Al2Ga2N3As in P3m1, under uniaxial strain of -2.4% in the [0001] direction
functional: PET-OMat-S (machine-learned potential)
strain-induced change in total energy: 5.435 meV/atom
σ (uniaxial, tension positive): -5.372 GPa

Zr6CuSn in Pm-3, uniaxial ε_[111] = +2%, ε⊥ = 0
functional: SevenNet-l3i5 (machine-learned potential)
strain-induced change in total energy: 3.256 meV/atom
σ (uniaxial, tension positive): 2.415 GPa

montroydite (mercury monoxide) in Pnma, under uniaxial strain of +1.5% in the [100] direction
functional: PBEsol+D3(BJ)
remark: doubtful: it relaxed to a cell whose proportions differ from the given one's by over 8%
strain-induced change in total energy: 0.600 meV/atom
σ (uniaxial, tension positive): 0.853 GPa

Zr4In2AlGa in Cmmm, -1% biaxial strain in the (001) plane
functional: PET-OMat-S (machine-learned potential)
strain-induced change in total energy: 2.036 meV/atom
mean in-plane normal stress in the tension-positive convention: -1.590 GPa

Pb9Sb8S21 in C2/c, +3.38% shear strain between [100] and [010]
functional: PBEsol
strain-induced change in total energy: 2.245 meV/atom
tangential stress: 0.853 GPa

Ti2PdNi3Al2 in P3m1, under uniaxial strain of -1% in the [1-100] direction
functional: PET-OMAD-S (machine-learned potential)
strain-induced change in total energy: 0.777 meV/atom
σ (uniaxial, tension positive): -1.832 GPa

Nb2V3Mo in R-3m, (0001) biaxial strain, ε = -1%
functional: mBEEF
strain-induced change in total energy: 2.685 meV/atom
mean in-plane normal stress in the tension-positive convention: -3.087 GPa

Ag2TeCl6 in R-3, +1% biaxial strain in the (11-20) plane
functional: rev-vdW-DF2
strain-induced change in total energy: 0.268 meV/atom
mean in-plane normal stress in the tension-positive convention: 0.218 GPa

La4Ir3Zn in Pmm2, uniaxial ε_[100] = +4.5%, ε⊥ = 0
functional: PET-MAD-S 1.6 (machine-learned potential)
strain-induced change in total energy: 12.88 meV/atom
σ (uniaxial, tension positive): 3.683 GPa

Hg2Cd3Se4Te in Imm2, +1% biaxial strain in the (100) plane
functional: r2SCAN
strain-induced change in total energy: 1.233 meV/atom
mean in-plane normal stress in the tension-positive convention: 0.734 GPa

ZnSnAsP in I212121, under uniaxial strain of +1.2% in the [100] direction
functional: PBEsol
strain-induced change in total energy: 0.635 meV/atom
σ (uniaxial, tension positive): 0.776 GPa

Pb4CdS4Te in I4/m, +1% uniaxial strain along [100]
functional: MACE-MPA-0 (machine-learned potential)
strain-induced change in total energy: -0.051 meV/atom
σ (uniaxial, tension positive): 0.290 GPa

HfPtGe in Pnma, (010) biaxial strain, ε∥ = +1.5%, ε⊥ = 0
functional: r2SCAN
strain-induced change in total energy: 9.756 meV/atom
mean in-plane normal stress in the tension-positive convention: 5.985 GPa

CdRuNi2C in P4/mmm, under uniaxial strain of +3% in the [100] direction
functional: MACE-MPA-0 (machine-learned potential)
strain-induced change in total energy: 5.272 meV/atom
σ (uniaxial, tension positive): 4.504 GPa

MoNbAs3 in C2/m, (100) biaxial strain, ε = -2.4%
functional: PET-OMAD-S (machine-learned potential)
strain-induced change in total energy: 14.04 meV/atom
mean in-plane normal stress in the tension-positive convention: -5.715 GPa

Cu2CdIn2Se5 in Cm, -0.8% biaxial strain in the (001) plane
functional: r2SCAN
strain-induced change in total energy: 0.676 meV/atom
mean in-plane normal stress in the tension-positive convention: -0.539 GPa